the Σ3 (55-4)/(-1-18)[1-10] asymmetric tilt grain boundary in bcc W
functional: r2SCAN
remark: this method missed its lab check
GBE: 1.548 J/m²
areal excess volume: 0.15 Å

substitutional N at the O site in low-density amorphous InGaZnO4 (ρ = 4.75 g/cm³), at an O site originally bonded to In at 2.11 Å, In at 2.14 Å, In at 2.26 Å, Fermi level at the conduction band minimum, against ½N2 and ½O2
functional: HISS
remark: a learned potential made the glass; not checked against measurements, and a related check on crystals missed; a single hole may be bound too weakly; one site in one model
charged-state formation energy (q = 0): 4.58 eV

the gas-phase dissociative electron attachment e⁻ + TeCl(SH) → Te(SH) + Cl⁻
functional: CCSD(T)//ωB97X-D3(BJ)
remark: not checked against measurements
reaction threshold energy from thermochemistry at 0 K: -0.97 eV

one Cr atom on free-standing monolayer GaSe with one Se vacancy in the upper face
functional: RPBE on r2SCAN+rVV10 geometries
remark: the same calculation in r2SCAN+rVV10 missed its lab check
maximum binding energy over all sites, relative to the free atom (positive = bound): 2.87 eV
energy at the most stable site relative to an adatom on the pristine sheet: -2.29 eV